First-principles data

Formula  Theory  Remark  log10 of the forward rate constant in s⁻¹ at 200 °C  log10 of the forward rate constant in s⁻¹ at 300 °C  log10 of the forward rate constant in s⁻¹ at 400 °C  Base-10 logarithm of the per-site reverse rate constant in s⁻¹ at 300 °C and unit coverages
the reaction MoOI3* → MoOI2* + I* on Si-terminated Mo5Si3(110)  harmonic transition-state theory on optB88-vdW//rev-vdW-DF2  the same calculation in rev-vdW-DF2 missed its lab check on barriers; the barrier may be too low, as DFT didn't follow the whole path  10.1  10.5  10.8  2.0